DFT results

Task: estimate the r2SCAN result for Y3CrSe6 (Pnnm).
Answer: average electron effective mass 0.45 m_0

Q: What does r2SCAN give for orthorhombic FeIrSi (No. 62)?
A: The mean Fe Bader volume is 9.9 Å3, the mean Ir Bader volume is 18.6 Å3 and the mean Si Bader volume is 9.6 Å3.

Q: What does r2SCAN + spin-orbit coupling give for SnN2 (Pa-3)?
A: The energy separation of the spin-split valence bands is 0.00 meV, the VB spin-splitting coefficient α is 0.00 eV Å, the conduction band spin-splitting energy is 0.00 meV and the conduction-band spin-splitting constant α is 0.00 eV Å.

Q: What does r2SCAN give for hexagonal Cl$_{6}$OYb$_{4}$ (No. 186)?
A: The second-order elastic constant C$_{11}$ is 72.4 GPa, the second-order elastic constant C$_{12}$ is 38.5 GPa, the second-order elastic constant C$_{13}$ is 30.6 GPa, the second-order elastic constant C$_{33}$ is 76.1 GPa and the second-order elastic constant C$_{44}$ is 15.1 GPa.

Q: What does r2SCAN give for monoclinic NiTe$_{4}$V$_{2}$ (No. 12)?
A: The EFG tensor eigenvalue V$_{zz}$ for Ni is -2.43 ×10²¹ V/m², the η of the EFG at Ni is 0.48, the absolute value of the nuclear quadrupole coupling constant of nickel is 9.53 MHz, the highest nuclear quadrupole resonance frequency of nickel is 4.94 MHz, the EFG tensor eigenvalue V$_{zz}$ for V is 1.64 ×10²¹ V/m² and the η of the EFG at V is 0.29.

Q: What does r2SCAN give for trigonal cadmium oxide (No. 156)?
A: The number of electrons in occupied 4d states per Cd atom is 9.9, the barycentre of the filled part of the Cd 4d band referenced to the valence band edge E$_{v}$ is -6.51 eV, the number of electrons in occupied 2p states per O atom is 5.3 and the barycentre of the filled part of the O 2p band referenced to the valence band edge E$_{v}$ is -1.97 eV.

Task: estimate the r2SCAN+rVV10 result for orthorhombic PbSe$_{4}$Tm$_{2}$ (No. 62).
Answer: first-neighbor distance r(Tm–Se) 2.76 Å and first-neighbor distance r(Pb–Se) 3.09 Å

Task: estimate the r2SCAN result for tetragonal AlCu$_{2}$Ti$_{2}$ (No. 136).
Answer: magnetic moment on the copper atom 0.05 Bohr magnetons

Q: What does r2SCAN+rVV10 give for trigonal Br$_{6}$CsLiPu (No. 163)?
A: The ΔH$_{f}$ is -1.73 eV/atom.

Task: estimate the r2SCAN result for orthorhombic Al$_{3}$Ba$_{4}$Zn (No. 25).
Answer: volume per atom 36.9 A^3/atom

Q: What does r2SCAN give for Rb2Ti6O13 (C2/m)?
A: The second-order elastic constant C$_{44}$ is 73.2 GPa, the second-order elastic constant C$_{55}$ is 44.5 GPa, the second-order elastic constant C$_{66}$ is 64.3 GPa, the second-order elastic constant C$_{15}$ is 9.7 GPa, the second-order elastic constant C$_{25}$ is 2.7 GPa and the second-order elastic constant C$_{35}$ is 19.1 GPa.

Q: What does r2SCAN give for trigonal Ni$_{2}$S$_{3}$Tl (No. 164)?
A: The average Bader charge of Tl is 0.58 e, the average Bader charge of Ni is 0.58 e and the average Bader charge of S is -0.58 e.

Q: What does r2SCAN give for orthorhombic Au$_{3}$Ca$_{2}$Ga$_{5}$ (No. 72)?
A: The N(E$_{F}$) with SOC is 0.38 per eV per atom.

Task: estimate the HSE06 result for trigonal CoEu$_{2}$O$_{2}$Se$_{2}$Zn (No. 156).
Answer: calculated direct band gap 0.88 eV

Q: What does r2SCAN give for orthorhombic Te$_{2}$ZnZr (No. 38)?
A: The average Bader charge of Zn is 0.15 e, the average Bader charge of Zr is 1.58 e and the average Bader charge of Te is -0.86 e.

Task: estimate the r2SCAN+rVV10 result for rhombohedral Bi$_{2}$O$_{4}$Sr (No. 166).
Answer: calculated band gap 2.57 eV